First-principles data

Si (Fd-3m), interstitial La at the 30° Shockley partial, Burgers vector 1/6⟨112⟩, line along ⟨110⟩, glide plane (111), core structure: glide set, with its core atoms paired along the line, one defect per 15.4 Å of line / r²SCAN / d$_{NN}$(La), bulk, q = +1: 2.91 Å / Löwdin charge of La in the bulk, charge state +1: 0.60 e
Zr (P6$_{3}$/mmc, no. 194), La substituting for Zr at the I2 intrinsic stacking fault on (0001) / r²SCAN / nearest-neighbour distance of La at the site closest to the fault plane: 3.263 Å / nearest-neighbor distance of La far from the fault: 3.282 Å / ΔV$_{rel}$ at a site remote from the fault plane: 9.0 Å³